- MgSr3Ge2O8 [#15]: DFT (r2SCAN) mean Bader charge (Sr) 1.63 e, mean Bader charge (Mg) 1.77 e, mean Bader charge (Ge) 2.39 e, mean Bader charge (O) -1.43 e